Within r2SCAN+rVV10, perovskite SrZrO3 with 1 Na for Sr and 1 F for O in 8 formula units (lowest arrangement found, stress-free, space group Pm, pseudocubic axes a ≤ b ≤ c) (remark: not checked against measurements; includes local shifts around the defects) is found to have a mean Zr polar displacement along the a axis of 0.025 Å, an average polar displacement of Zr along b of 0.010 Å and a c component of the average Zr polar displacement of 0.000 Å.